Computed values

- rhombohedral CoNi3Al4 (R-3m), (0001) plane strained biaxially by +1.5%: EAM (force field) strain energy 5.587 meV per atom, average in-plane stress (tensile positive) 5.122 GPa
- BaGe (Cmcm), +2% uniaxial strain along [100]: PET-MAD-S 1.6 (machine-learned potential) strain energy 2.861 meV per atom, uniaxial stress (tension positive) 1.374 GPa
- orthorhombic Co3Ni2Si10 (Immm), [001]–[100] shear strain: +3.6%: GFN1-xTB (tight binding) strain energy 1.058 meV per atom, shear stress component 0.678 GPa
- trigonal ZnSiN2 (zinc silicon nitride) (P3m1), uniaxially strained by +0.5% along [0001]: WC strain energy 0.244 meV per atom, uniaxial stress (tension positive) 1.787 GPa
- rhombohedral Ni3TeO6 (nickel orthotellurate) (R3), (0001) plane strained biaxially by -3%: MACE-MPA-0 (machine-learned potential) strain energy 21.92 meV per atom, average in-plane stress (tensile positive) -11.40 GPa
- GeSe (germanium selenide), two-dimensional (2D) nanosheet, εxx = +2.25%, other strain components zero, x ∥ shortest lattice vector: DFT-PBE strain energy 2.654 meV per atom, in-plane uniaxial stress (+ tensile, − compressive) 1.028 N/m
- monoclinic Al6Se7 (P2_1/m), (100) plane strained biaxially by +2%: DFT-PBE strain energy 4.654 meV per atom, average in-plane stress (tensile positive) 1.755 GPa
- rhombohedral ordered Sn0.5Ge0.5Se (R-3m), (0001) plane strained biaxially by +2.4%: DFT-PBE strain energy 7.201 meV per atom, average in-plane stress (tensile positive) 1.899 GPa
- orthorhombic Zn3PSb (Pmm2), (001) plane strained biaxially by +2.4%: DFT (LDA) (remark: doubtful) strain energy 6.872 meV per atom
- hexagonal MoN (molybdenum mononitride) (P6_3/mmc), (0001) plane strained biaxially by -1%: MACE-MPA-0 (machine-learned potential) strain energy 5.201 meV per atom, average in-plane stress (tensile positive) -8.625 GPa
- CuPt-ordered Ga2PAs (R3m), +0.75% biaxial strain in the (0001) plane: PET-MAD-S 1.6 (machine-learned potential) strain energy 1.194 meV per atom, average in-plane stress (tensile positive) 1.183 GPa
- MgZn3O4 (I-42m), -3% biaxial strain in the (100) plane: DFT (r2SCAN) strain energy 7.557 meV per atom, average in-plane stress (tensile positive) -3.566 GPa
- orthorhombic NbVW2Ge4Si4 (Pmmm), [010]–[100] shear strain: +6.75%: PET-OMat-S (machine-learned potential) strain energy 15.06 meV per atom, shear stress component 5.006 GPa
- wurtzite indium arsenide (P6_3mc), (0001) plane strained biaxially by +2%: GFN1-xTB (tight binding) strain energy 6.033 meV per atom, average in-plane stress (tensile positive) 1.687 GPa
- GeBi2Te4 (R3m), +3% biaxial strain in the (0001) plane: rVV10 strain energy 11.23 meV per atom, average in-plane stress (tensile positive) 1.701 GPa
- alpha-magnesium sulfate, uniaxially strained by -2.25% along [010]: DFT-PBEsol strain energy 2.401 meV per atom, uniaxial stress (tension positive) -2.668 GPa
- CsCl-type nickel monoaluminide, (001) plane strained biaxially by +1%: MACE-MPA-0 (machine-learned potential) strain energy 1.202 meV per atom, average in-plane stress (tensile positive) 1.619 GPa
- baddeleyite-type hafnium oxide, (100) plane strained biaxially by +1.5%: PET-OMat-S (machine-learned potential) strain energy 6.507 meV per atom, average in-plane stress (tensile positive) 5.779 GPa
- trigonal ordered HgS0.5Se0.5 (P3m1), -3.6% biaxial (0001) strain at constant perpendicular cell length: Stillinger-Weber (force field) strain energy 30.60 meV per atom, average in-plane stress (tensile positive) -5.461 GPa
- B2 PdMn (Pm-3m), +3% biaxial strain in the (110) plane, other dimensions held: DFT-PBEsol (remark: doubtful) strain energy 23.62 meV per atom
- HfTi3O8 (C2/m), +2.25% shear strain between [100] and [010]: CHGNet 0.3.0 (machine-learned potential) strain energy 1.549 meV per atom, shear stress component 1.994 GPa
- orthorhombic FeCoB2 (Pmc2_1), -3.6% biaxial (001) strain at constant perpendicular cell length: DFT-PBEsol (remark: doubtful) strain energy 52.05 meV per atom
- monoclinic Ba2BiTaO6 (C2/m), (100) plane strained biaxially by -1.5%: PET-OMAD-S (machine-learned potential) strain energy 6.232 meV per atom, average in-plane stress (tensile positive) -4.331 GPa
- rhombohedral AuInO2 (R-3m), uniaxially strained by -3% along [11-20]: DFT (r2SCAN) strain energy 6.144 meV per atom, uniaxial stress (tension positive) -4.302 GPa
- orthorhombic ordered Mg0.75Cd0.25F2 (Cmmm), uniaxially strained by +4.5% along [100]: PET-OMAD-S (machine-learned potential) strain energy 10.78 meV per atom, uniaxial stress (tension positive) 6.188 GPa
- Li3LaBi2 (P-3m1), -1% biaxial strain in the (0001) plane: r2SCAN+D3(BJ)-ATM strain energy 1.459 meV per atom, average in-plane stress (tensile positive) -0.987 GPa
- In2AlAs2Sb (Imm2), -1% uniaxial strain along [001]: DFT (LDA) strain energy 0.434 meV per atom, uniaxial stress (tension positive) -0.493 GPa
- rhombohedral ordered Ga0.75Al0.25P (R3m), (0001) plane strained biaxially by +1.2%: SevenNet-0 (machine-learned potential) strain energy 2.393 meV per atom, average in-plane stress (tensile positive) 1.522 GPa
- monoclinic ordered Hf0.25Zr0.5Ti0.25O2 (Pm), (001) plane strained biaxially by -2.4%: PET-MAD-S 1.6 (machine-learned potential) strain energy 10.65 meV per atom, average in-plane stress (tensile positive) -6.526 GPa
- tetragonal RuCoAl2 (I4/mmm), uniaxially strained by +2% along [100]: SCAN strain energy 5.035 meV per atom, uniaxial stress (tension positive) 6.690 GPa
- tetragonal LiAsCr4O8 (I-4m2), (001) plane strained biaxially by -0.5%: PET-OMat-S (machine-learned potential) (remark: doubtful) strain energy 0.370 meV per atom, average in-plane stress (tensile positive) -1.052 GPa
- C, sheet, +1.2% biaxial strain in its plane: DFT-PBE strain energy 8.876 meV per atom, average in-plane stress (tensile positive) 4.682 N/m